Computed values

- C4TaTi2W in R-3m: r2SCAN formation enthalpy -0.69 eV atom⁻¹
- F3FrPb in R3m: r²SCAN+rVV10 formation enthalpy -2.71 eV atom⁻¹
- ZnPt4S5 in I-4m2: r2SCAN formation enthalpy -0.59 eV atom⁻¹
- Y2MgCS2 in P-3m1: HSE06 formation enthalpy -1.50 eV atom⁻¹
- NbP2 in Cmc2_1: r2SCAN formation enthalpy -0.71 eV atom⁻¹
- Nb2S in P4/mmm: rev-vdW-DF2 formation enthalpy -0.69 eV atom⁻¹
- K2InGaSn4 in I-42d: r2SCAN formation enthalpy -0.26 eV atom⁻¹
- LiN3NbTc in Pnma, NSP calculation: r2SCAN formation enthalpy -0.80 eV atom⁻¹